r²SCAN+rVV10 gives a top Ga atom (originally bonded to 5 F) carrying 1 N2H4 on GaF3(01-12) surface at its five-coordinated site (2.01 nm² supercell) a Ga Bader charge of 2.14 e, a total net charge on the ligands (Bader) of 0.23 e, a displacement of the Ga atom away from the surface of 0.24 Å, a minimum Ga-surface bond length of 1.90 Å and a number of surface atoms still bonded to the Ga atom of 5.